Calculated properties

## Si-I, Si self-interstitial, spin state with total moment 1 μB for defect charge +1 and 0 μB for defect charge 0, metastable form of the defect at charge +1
DFT-HSE06 results
remark: one charge is never the lowest (negative U); one vibration describes it poorly; such barriers missed their lab check, and real ones can be far lower
Marcus barrier height for electron trapping at the defect with charge +1: 0.11 eV
ΔEb for h⁺ capture (Marcus), initial charge state 0: 0.00 eV

## ordered Hf0.5Zr0.5O2 in Pc, #7, oxygen divacancy (V_O–V_O), Hf2Zr1-coordinated O site (⟨d⟩ 2.11 Å) and Hf2Zr2-coordinated O site (⟨d⟩ 2.19 Å), net magnetization 0 μB at charge -2, 1 μB at charge -3
DD-r2SCAN results
remark: one charge is never the lowest (negative U); the carrier changes its orbital on the way; such barriers missed their lab check, and real ones can be far lower
Marcus barrier height for electron trapping at the defect with charge -2: 0.01 eV

## β-Ga2O3 in C2/m, Be on Ga's site, on the Ga site with 4 O neighbours at a mean 1.84 Å, net spin 2 μB at charge +1 and 1 μB at charge 0
DD-r2SCAN results
remark: the same atoms are lower as another defect; the carrier changes its orbital on the way; the host also self-traps holes; such barriers missed their lab check, and real ones can be far lower
ΔEb for h⁺ capture (Marcus), initial charge state 0: 0.00 eV

## alpha-Al2O3 in R-3c, #167, H–Si defect pair (H_i–Si_Al), net magnetization 0 μB (q = +2), 1 μB (q = +1)
DFT-r2SCAN results
remark: it has rearranged away from the named sites; one charge is never the lowest (negative U); the pair isn't bound at some charges; other motions may carry the capture; one vibration describes it poorly; from an extrapolated curve; such barriers missed their lab check, and real ones can be far lower
ΔEb for h⁺ capture (Marcus), initial charge state +1: 0.03 eV